Relaxed structures from a DFT study of the ligand transfer F* + SiCl3(CH3) → Cl* + SiFCl2(CH3), which hands Cl to a top Si atom (originally bonded to 3 O and 1 F) on amorphous SiO2 with 4.1 F per nm²

They can include metastable forms and reference structures, such as a clean host or a free molecule. Learned potentials proposed many of the starting structures, and made any amorphous part.

A slab (CCl3F6H9O54Si30), relaxed in r2SCAN+rVV10 with the first 43 atoms held:
103
Lattice="12.0481 0 0 -0.1842 12.0409 0 0 0 27.5" pbc="T T F"
H 6.495 8.504 6
H 1.397 2.37 6.221
H 5.891 4.253 6.189
H 11.44 11.547 6.235
O 0.269 11.591 6.618
O 0.771 2.226 6.933
O 8.161 3.645 7.092
H 10.633 4.226 7.212
Si 6.606 3.958 7.436
Si 6.571 8.685 7.449
Si 0.771 0.764 7.654
O 7.192 10.182 7.743
H 2.94 4.14 7.884
Si 9.444 3.98 8.027
O 5.941 2.668 8.148
O 7.549 7.546 8.092
O 5.076 8.57 8.086
O 2.237 0.405 8.21
O 6.488 5.182 8.481
O 9.145 0.083 8.704
O 11.695 0.874 8.784
O 9.067 5.368 8.81
O 3.884 10.753 8.875
O 9.703 2.679 8.951
Si 7.654 6.183 8.968
Si 7.948 10.878 9
Si 3.326 0.06 9.347
Si 10.2 1.178 9.301
Si 2.994 4.342 9.335
Si 4.285 9.267 9.312
Si 5.335 2.545 9.649
O 8.806 9.659 9.647
O 4.435 1.199 9.654
O 2.707 5.875 9.705
O 2.968 8.441 9.835
O 4.384 3.811 9.963
O 1.833 3.47 10.075
O 6.863 11.426 10.101
O 7.36 6.45 10.524
O 5.329 9.28 10.562
Si 2.962 7.071 10.73
O 2.308 11.819 10.685
O 6.532 2.605 10.753
O 10.304 1.106 10.918
Si 9.231 9.624 11.228
O 11.588 3.342 11.385
O 4.44 6.919 11.378
Si 1.154 3.299 11.524
O 8.935 3.236 11.633
O 9.222 8.067 11.61
O 10.665 10.272 11.583
Si 7.012 11.51 11.711
Si 10.338 2.447 11.849
O 1.751 7.087 11.803
Si 7.989 7.057 11.887
Si 5.261 8.244 11.855
Si 7.549 2.476 11.97
O 7.842 0.888 12.12
O 1.643 1.894 12.141
O 8.079 10.366 12.11
Si 2.108 0.343 12.16
O 1.556 4.542 12.481
O 6.697 7.842 12.485
O 5.602 11.355 12.473
O 11.471 6.137 12.738
O 0.673 11.517 12.707
Si 1.046 6.041 12.829
O 8.71 5.997 12.875
O 4.341 8.855 13.025
Si 11.336 10.745 12.995
O 3.419 0.283 13.116
O 10.454 2.078 13.411
O 7.016 2.95 13.419
Si 10.133 6.1 13.665
Si 4.668 11.865 13.712
O 10.245 11.59 13.847
O 11.645 9.418 13.868
O 1.546 6.387 14.321
O 5.66 0.99 14.475
Si 9.943 0.958 14.46
F 10.21 4.792 14.539
O 10.136 7.386 14.638
Si 4.194 9.116 14.607
Si 6.972 1.908 14.673
H 2.275 2.632 14.727
O 8.357 1.059 14.778
O 4.416 10.696 14.799
O 2.751 8.629 15.114
Si 11.09 8.591 15.139
H 0.596 2.85 15.275
F 5.299 8.326 15.395
Si 1.747 7.439 15.525
C 1.638 2.805 15.596
F 10.684 1.223 15.818
F 6.795 2.732 15.989
H 1.911 3.764 16.041
O 0.315 8.038 15.956
Cl 1.27 11.666 16.038
F 10.238 9.504 16.082
F 2.345 6.652 16.741
Si 1.883 1.47 16.837
Cl 3.836 1.417 17.42
Cl 0.715 1.746 18.475

A slab (CCl3F6H9O54Si30), relaxed in r2SCAN+rVV10 with the first 43 atoms held:
103
Lattice="12.0481 0 0 -0.1842 12.0409 0 0 0 27.5" pbc="T T F"
H 6.495 8.504 6
H 1.397 2.37 6.221
H 5.891 4.253 6.189
H 11.44 11.547 6.235
O 0.269 11.591 6.618
O 0.771 2.226 6.933
O 8.161 3.645 7.092
H 10.633 4.226 7.212
Si 6.606 3.958 7.436
Si 6.571 8.685 7.449
Si 0.771 0.764 7.654
O 7.192 10.182 7.743
H 2.94 4.14 7.884
Si 9.444 3.98 8.027
O 5.941 2.668 8.148
O 7.549 7.546 8.092
O 5.076 8.57 8.086
O 2.237 0.405 8.21
O 6.488 5.182 8.481
O 9.145 0.083 8.704
O 11.695 0.874 8.784
O 9.067 5.368 8.81
O 3.884 10.753 8.875
O 9.703 2.679 8.951
Si 7.654 6.183 8.968
Si 7.948 10.878 9
Si 3.326 0.06 9.347
Si 10.2 1.178 9.301
Si 2.994 4.342 9.335
Si 4.285 9.267 9.312
Si 5.335 2.545 9.649
O 8.806 9.659 9.647
O 4.435 1.199 9.654
O 2.707 5.875 9.705
O 2.968 8.441 9.835
O 4.384 3.811 9.963
O 1.833 3.47 10.075
O 6.863 11.426 10.101
O 7.36 6.45 10.524
O 5.329 9.28 10.562
Si 2.962 7.071 10.73
O 2.308 11.819 10.685
O 6.532 2.605 10.753
O 10.304 1.107 10.918
Si 9.238 9.624 11.225
O 11.585 3.347 11.383
O 4.44 6.92 11.378
Si 1.151 3.299 11.522
O 8.935 3.236 11.633
O 9.225 8.067 11.608
O 10.677 10.267 11.578
Si 7.019 11.511 11.71
Si 10.338 2.448 11.849
O 1.752 7.085 11.805
Si 7.991 7.058 11.886
Si 5.263 8.244 11.854
Si 7.549 2.477 11.971
O 7.846 0.889 12.119
O 1.631 1.888 12.129
O 8.089 10.369 12.108
Si 2.109 0.343 12.16
O 1.557 4.54 12.479
O 6.7 7.845 12.484
O 5.611 11.356 12.478
O 11.475 6.137 12.75
O 0.686 11.511 12.737
Si 1.05 6.04 12.835
O 8.711 5.994 12.868
O 4.345 8.865 13.019
Si 11.34 10.736 12.995
O 3.426 0.289 13.108
O 10.459 2.075 13.409
O 7.012 2.946 13.42
Si 10.129 6.089 13.667
Si 4.673 11.869 13.71
O 10.244 11.586 13.837
O 11.637 9.41 13.874
O 1.563 6.376 14.325
O 5.663 0.987 14.49
Si 9.95 0.955 14.458
F 10.194 4.774 14.526
O 10.123 7.376 14.639
Si 4.166 9.125 14.598
Si 6.977 1.91 14.679
O 8.365 1.065 14.783
O 4.397 10.705 14.797
H 0.888 2.275 14.94
H 2.186 3.483 14.856
Si 11.081 8.576 15.141
O 2.704 8.665 15.069
H 2.571 1.802 15.267
C 1.832 2.596 15.384
F 5.247 8.325 15.407
Si 1.747 7.446 15.52
F 10.718 1.194 15.806
F 6.797 2.736 15.993
O 0.306 8.017 15.954
F 10.234 9.494 16.085
F 2.407 6.717 16.735
Si 1.584 2.978 17.165
Cl 0.104 4.371 17.37
Cl 3.307 3.706 17.968
Cl 1.052 1.305 18.198

A slab (CCl3F6H9O54Si30), relaxed in r2SCAN+rVV10 with the first 43 atoms held:
103
Lattice="12.0481 0 0 -0.1842 12.0409 0 0 0 27.5" pbc="T T F"
H 6.495 8.504 6
H 1.397 2.37 6.221
H 5.891 4.253 6.189
H 11.44 11.547 6.235
O 0.269 11.591 6.618
O 0.771 2.226 6.933
O 8.161 3.645 7.092
H 10.633 4.226 7.212
Si 6.606 3.958 7.436
Si 6.571 8.685 7.449
Si 0.771 0.764 7.654
O 7.192 10.182 7.743
H 2.94 4.14 7.884
Si 9.444 3.98 8.027
O 5.941 2.668 8.148
O 7.549 7.546 8.092
O 5.076 8.57 8.086
O 2.237 0.405 8.21
O 6.488 5.182 8.481
O 9.145 0.083 8.704
O 11.695 0.874 8.784
O 9.067 5.368 8.81
O 3.884 10.753 8.875
O 9.703 2.679 8.951
Si 7.654 6.183 8.968
Si 7.948 10.878 9
Si 3.326 0.06 9.347
Si 10.2 1.178 9.301
Si 2.994 4.342 9.335
Si 4.285 9.267 9.312
Si 5.335 2.545 9.649
O 8.806 9.659 9.647
O 4.435 1.199 9.654
O 2.707 5.875 9.705
O 2.968 8.441 9.835
O 4.384 3.811 9.963
O 1.833 3.47 10.075
O 6.863 11.426 10.101
O 7.36 6.45 10.524
O 5.329 9.28 10.562
Si 2.962 7.071 10.73
O 2.308 11.819 10.685
O 6.532 2.605 10.753
O 10.302 1.105 10.918
Si 9.238 9.623 11.225
O 11.589 3.341 11.38
O 4.441 6.917 11.376
Si 1.155 3.298 11.525
O 8.936 3.235 11.639
O 9.221 8.067 11.61
O 10.679 10.263 11.574
Si 7.018 11.509 11.71
Si 10.341 2.446 11.849
O 1.751 7.085 11.804
Si 7.985 7.06 11.887
Si 5.257 8.245 11.852
Si 7.549 2.476 11.971
O 7.843 0.888 12.121
O 1.641 1.89 12.139
O 8.091 10.37 12.109
Si 2.114 0.344 12.162
O 1.555 4.541 12.481
O 6.694 7.848 12.485
O 5.612 11.348 12.478
O 11.47 6.136 12.745
O 0.687 11.512 12.731
Si 1.046 6.039 12.832
O 8.706 6.001 12.876
O 4.321 8.864 13.005
Si 11.344 10.736 12.988
O 3.427 0.278 13.114
O 10.467 2.075 13.409
O 7.011 2.943 13.421
Si 10.129 6.097 13.667
Si 4.674 11.86 13.712
O 10.246 11.581 13.831
O 11.648 9.413 13.869
O 1.55 6.387 14.321
O 5.676 0.97 14.492
Si 9.963 0.952 14.456
F 10.195 4.788 14.538
O 10.135 7.383 14.642
Si 4.192 9.108 14.593
Si 6.984 1.899 14.674
O 8.377 1.064 14.777
O 4.413 10.689 14.797
O 2.76 8.62 15.12
Si 11.096 8.581 15.138
F 5.334 8.31 15.322
Si 1.755 7.429 15.533
F 10.72 1.17 15.811
F 6.805 2.713 15.997
O 0.323 8.036 15.956
H 6.955 10.483 16.018
F 10.249 9.502 16.084
F 2.352 6.655 16.752
C 7.235 10.795 17.026
H 8.322 10.86 17.086
H 6.807 11.779 17.23
Cl 7.349 7.719 17.886
Cl 4.568 9.504 18.228
Si 6.614 9.581 18.261
Cl 7.18 10.132 20.138

A slab (ClF5H6O54Si29), relaxed in r2SCAN+rVV10 with the first 43 atoms held:
95
Lattice="12.0481 0 0 -0.1842 12.0409 0 0 0 27.5" pbc="T T F"
H 6.495 8.504 6
H 1.397 2.37 6.221
H 5.891 4.253 6.189
H 11.44 11.547 6.235
O 0.269 11.591 6.618
O 0.771 2.226 6.933
O 8.161 3.645 7.092
H 10.633 4.226 7.212
Si 6.606 3.958 7.436
Si 6.571 8.685 7.449
Si 0.771 0.764 7.654
O 7.192 10.182 7.743
H 2.94 4.14 7.884
Si 9.444 3.98 8.027
O 5.941 2.668 8.148
O 7.549 7.546 8.092
O 5.076 8.57 8.086
O 2.237 0.405 8.21
O 6.488 5.182 8.481
O 9.145 0.083 8.704
O 11.695 0.874 8.784
O 9.067 5.368 8.81
O 3.884 10.753 8.875
O 9.703 2.679 8.951
Si 7.654 6.183 8.968
Si 7.948 10.878 9
Si 3.326 0.06 9.347
Si 10.2 1.178 9.301
Si 2.994 4.342 9.335
Si 4.285 9.267 9.312
Si 5.335 2.545 9.649
O 8.806 9.659 9.647
O 4.435 1.199 9.654
O 2.707 5.875 9.705
O 2.968 8.441 9.835
O 4.384 3.811 9.963
O 1.833 3.47 10.075
O 6.863 11.426 10.101
O 7.36 6.45 10.524
O 5.329 9.28 10.562
Si 2.962 7.071 10.73
O 2.308 11.819 10.685
O 6.532 2.605 10.753
O 10.302 1.104 10.918
Si 9.239 9.623 11.225
O 11.585 3.344 11.378
O 4.44 6.92 11.378
Si 1.151 3.3 11.524
O 8.935 3.235 11.634
O 9.224 8.066 11.609
O 10.68 10.265 11.572
Si 7.018 11.508 11.711
Si 10.34 2.447 11.848
O 1.75 7.088 11.802
Si 7.988 7.059 11.885
Si 5.261 8.244 11.854
Si 7.549 2.475 11.97
O 7.842 0.887 12.12
O 1.631 1.891 12.137
O 8.092 10.37 12.108
Si 2.113 0.347 12.161
O 1.551 4.545 12.48
O 6.698 7.846 12.484
O 5.612 11.347 12.481
O 11.459 6.134 12.711
O 0.694 11.507 12.733
Si 1.034 6.043 12.822
O 8.703 5.996 12.873
O 4.341 8.858 13.021
Si 11.346 10.735 12.988
O 3.432 0.295 13.106
O 10.461 2.075 13.407
O 7.016 2.941 13.423
Si 10.131 6.088 13.651
Si 4.673 11.867 13.711
O 10.252 11.584 13.831
O 11.643 9.408 13.865
O 1.506 6.403 14.318
O 5.678 0.973 14.494
Si 9.964 0.952 14.457
F 10.208 4.774 14.514
O 10.145 7.366 14.635
Si 4.165 9.12 14.599
Si 6.988 1.899 14.677
O 8.379 1.06 14.784
O 4.387 10.701 14.796
O 2.707 8.649 15.078
Si 11.086 8.58 15.134
F 5.252 8.33 15.411
Si 1.739 7.437 15.535
F 10.729 1.18 15.807
F 6.809 2.723 15.994
O 0.308 8.047 15.971
F 10.219 9.494 16.065
Cl 2.553 6.453 17.088
